Calculated properties

DFT (PBEsol) predicts that tetragonal LaZnRhGe$_2$ (I-4m2) has a second-order elastic constant C$_{33}$ of 170.2 GPa, a second-order elastic constant C$_{44}$ of 50.23 GPa, a Poisson's ratio (Hill) of 0.317, a speed of sound (longitudinal, polycrystalline) of 4.644 km s⁻¹, a transverse acoustic velocity v$_T$ in polycrystalline form of 2.405 km s⁻¹ and a Debye characteristic temperature from elastic data of 303.3 K.

DFT (PBEsol) gives tetragonal Nb$_5$Cr$_4$Al (P4/mmm) a second-order elastic constant C$_{33}$ of 274.8 GPa, a second-order elastic constant C$_{44}$ of 39.33 GPa, a Poisson's ratio (Hill) of 0.376, a speed of sound (longitudinal, polycrystalline) of 5.883 km s⁻¹, a transverse acoustic velocity v$_T$ in polycrystalline form of 2.627 km s⁻¹ and a Debye characteristic temperature from elastic data of 359.4 K.

DFT (PBEsol) predicts that Sc2Pd2Pb (P4/mbm) has a second-order elastic constant C$_{33}$ of 145.4 GPa, a second-order elastic constant C$_{44}$ of 38.63 GPa, a highest zone-center phonon frequency of the computed cell of 233.6 cm⁻¹, a Poisson's ratio (Hill) of 0.341, a speed of sound (longitudinal, polycrystalline) of 4.191 km s⁻¹ and a transverse acoustic velocity v$_T$ in polycrystalline form of 2.060 km s⁻¹.

DFT (PBEsol) gives tetragonal La$_2$Cr$_2$CSi$_2$ (I4/mmm) a second-order elastic constant C$_{33}$ of 54.79 GPa, a second-order elastic constant C$_{44}$ of 35.22 GPa, a Poisson's ratio (Hill) of 0.172, a speed of sound (longitudinal, polycrystalline) of 4.729 km s⁻¹, a transverse acoustic velocity v$_T$ in polycrystalline form of 2.976 km s⁻¹ and a Debye characteristic temperature from elastic data of 373.6 K.

DFT-LDA gives tetragonal BaPd$_3$Ga$_4$ (P4/mmm) a second-order elastic constant C$_{33}$ of 133.0 GPa, a second-order elastic constant C$_{44}$ of 29.32 GPa and a Poisson's ratio (Hill) of 0.404.

HSE06 hybrid DFT gives tetragonal TiAuAl$_2$ (P4/mmm) a second-order elastic constant C$_{33}$ of 211.7 GPa, a second-order elastic constant C$_{44}$ of 78.98 GPa and a Poisson's ratio (Hill) of 0.272.

DFT (PBEsol) gives hexagonal La$_6$IrTe$_2$ (P-62m) a second-order elastic constant C$_{33}$ of 94.60 GPa, a second-order elastic constant C$_{44}$ of 38.46 GPa, a Poisson's ratio (Hill) of 0.264, a speed of sound (longitudinal, polycrystalline) of 3.519 km s⁻¹, a transverse acoustic velocity v$_T$ in polycrystalline form of 1.992 km s⁻¹ and a Debye characteristic temperature from elastic data of 214.2 K.

DFT (PBEsol) predicts that tetragonal Th$_2$Pd$_2$In (P4/mbm) has a second-order elastic constant C$_{33}$ of 149.4 GPa, a second-order elastic constant C$_{44}$ of 43.96 GPa, a Poisson's ratio (Hill) of 0.356, a speed of sound (longitudinal, polycrystalline) of 3.768 km s⁻¹, a transverse acoustic velocity v$_T$ in polycrystalline form of 1.784 km s⁻¹ and a Debye characteristic temperature from elastic data of 209.4 K.

r2SCAN meta-GGA predicts that tetragonal Pt$_2$NiAl$_3$ (P4/mmm) has a second-order elastic constant C$_{33}$ of 216.3 GPa, a second-order elastic constant C$_{44}$ of 101.8 GPa and a Poisson's ratio (Hill) of 0.394.

DFT (PBEsol) gives rhombohedral Cd$_2$Zn$_3$STe$_4$ (R3m) a second-order elastic constant C$_{33}$ of 92.17 GPa, a second-order elastic constant C$_{44}$ of 16.57 GPa, a Poisson's ratio (Hill) of 0.330, a speed of sound (longitudinal, polycrystalline) of 3.587 km s⁻¹, a transverse acoustic velocity v$_T$ in polycrystalline form of 1.807 km s⁻¹ and a Debye characteristic temperature from elastic data of 197.5 K.

DFT (PBEsol) predicts that Ti2ZnAl3 (P63/mmc) has a second-order elastic constant C$_{33}$ of 240.0 GPa, a second-order elastic constant C$_{44}$ of 83.10 GPa, a Poisson's ratio (Hill) of 0.197, a speed of sound (longitudinal, polycrystalline) of 7.413 km s⁻¹, a transverse acoustic velocity v$_T$ in polycrystalline form of 4.556 km s⁻¹ and a Debye characteristic temperature from elastic data of 603.1 K.

DFT (PBEsol) gives rhombohedral YInSe$_2$ (R3m) a second-order elastic constant C$_{33}$ of 82.99 GPa, a second-order elastic constant C$_{44}$ of 20.07 GPa, a Poisson's ratio (Hill) of 0.281, a speed of sound (longitudinal, polycrystalline) of 3.560 km s⁻¹, a transverse acoustic velocity v$_T$ in polycrystalline form of 1.963 km s⁻¹ and a Debye characteristic temperature from elastic data of 216.2 K.

DFT (PBEsol) predicts that trigonal Ru$_7$Rh$_2$Ni (P3m1) has a second-order elastic constant C$_{33}$ of 612.2 GPa, a second-order elastic constant C$_{44}$ of 138.4 GPa and a Poisson's ratio (Hill) of 0.273.

DFT (PBEsol) predicts that tetragonal Zr$_2$TiNbN$_4$ (P4mm) has a second-order elastic constant C$_{33}$ of 577.1 GPa, a second-order elastic constant C$_{44}$ of 121.0 GPa, a Poisson's ratio (Hill) of 0.257, a speed of sound (longitudinal, polycrystalline) of 8.347 km s⁻¹, a transverse acoustic velocity v$_T$ in polycrystalline form of 4.777 km s⁻¹ and a Debye characteristic temperature from elastic data of 712.2 K.

DFT (PBEsol) gives tetragonal CaNiAgGe (P4/nmm) a second-order elastic constant C$_{33}$ of 60.18 GPa, a second-order elastic constant C$_{44}$ of 9.07 GPa, a Poisson's ratio (Hill) of 0.375, a speed of sound (longitudinal, polycrystalline) of 3.611 km s⁻¹, a transverse acoustic velocity v$_T$ in polycrystalline form of 1.615 km s⁻¹ and a Debye characteristic temperature from elastic data of 202.9 K.

DFT (PBEsol) gives tetragonal Mg$_3$TaPd$_4$ (P4/mmm) a second-order elastic constant C$_{33}$ of 156.6 GPa, a second-order elastic constant C$_{44}$ of 82.09 GPa, a Poisson's ratio (Hill) of 0.299, a speed of sound (longitudinal, polycrystalline) of 4.739 km s⁻¹, a transverse acoustic velocity v$_T$ in polycrystalline form of 2.537 km s⁻¹ and a Debye characteristic temperature from elastic data of 338.1 K.

DFT (PBEsol) gives tetragonal BaIn$_2$Ir$_4$Sn$_4$ (I-42m) a second-order elastic constant C$_{33}$ of 242.0 GPa, a second-order elastic constant C$_{44}$ of 80.50 GPa, a Poisson's ratio (Hill) of 0.259, a speed of sound (longitudinal, polycrystalline) of 4.445 km s⁻¹, a transverse acoustic velocity v$_T$ in polycrystalline form of 2.536 km s⁻¹ and a Debye characteristic temperature from elastic data of 300.1 K.

DFT (PBEsol) gives tetragonal ZrTa$_2$WC$_4$ (I-4m2) a second-order elastic constant C$_{33}$ of 751.1 GPa, a second-order elastic constant C$_{44}$ of 172.9 GPa, a Poisson's ratio (Hill) of 0.228, a speed of sound (longitudinal, polycrystalline) of 6.941 km s⁻¹, a transverse acoustic velocity v$_T$ in polycrystalline form of 4.121 km s⁻¹ and a Debye characteristic temperature from elastic data of 609.1 K.

HSE06 hybrid DFT predicts that tetragonal Sc$_3$AuAl$_2$ (P4/mmm) has a second-order elastic constant C$_{33}$ of 125.1 GPa, a second-order elastic constant C$_{44}$ of 77.00 GPa, a Poisson's ratio (Hill) of 0.276, a speed of sound (longitudinal, polycrystalline) of 5.258 km s⁻¹, a transverse acoustic velocity v$_T$ in polycrystalline form of 2.923 km s⁻¹ and a Debye characteristic temperature from elastic data of 360.7 K.

DFT (PBEsol) predicts that tetragonal Ti$_3$PtO (I4/mcm) has a second-order elastic constant C$_{33}$ of 248.9 GPa, a second-order elastic constant C$_{44}$ of 6.85 GPa and a Poisson's ratio (Hill) of 0.438.

DFT (PBEsol) gives hexagonal BaCu$_2$Al (P6$_3$/mmc) a second-order elastic constant C$_{33}$ of 77.92 GPa, a second-order elastic constant C$_{44}$ of 9.08 GPa, a Poisson's ratio (Hill) of 0.330, a speed of sound (longitudinal, polycrystalline) of 3.885 km s⁻¹, a transverse acoustic velocity v$_T$ in polycrystalline form of 1.958 km s⁻¹ and a Debye characteristic temperature from elastic data of 232.4 K.

optB88-vdW predicts that trigonal BaSc$_2$S$_3$ (P-3m1) has a second-order elastic constant C$_{33}$ of 117.8 GPa, a second-order elastic constant C$_{44}$ of 61.25 GPa, a Poisson's ratio (Hill) of 0.264, a speed of sound (longitudinal, polycrystalline) of 5.727 km s⁻¹, a transverse acoustic velocity v$_T$ in polycrystalline form of 3.243 km s⁻¹ and a Debye characteristic temperature from elastic data of 384.9 K.

DFT (PBEsol) predicts that trigonal Pb$_5$SnS$_3$Se$_3$ (P3m1) has a second-order elastic constant C$_{33}$ of 79.37 GPa, a second-order elastic constant C$_{44}$ of 48.26 GPa and a Poisson's ratio (Hill) of 0.264.

DFT (PBEsol) gives PdNiIn2Bi (P3m1) a second-order elastic constant C$_{33}$ of 102.7 GPa, a second-order elastic constant C$_{44}$ of 25.57 GPa, a Poisson's ratio (Hill) of 0.397, a speed of sound (longitudinal, polycrystalline) of 3.450 km s⁻¹, a transverse acoustic velocity v$_T$ in polycrystalline form of 1.427 km s⁻¹ and a Debye characteristic temperature from elastic data of 176.5 K.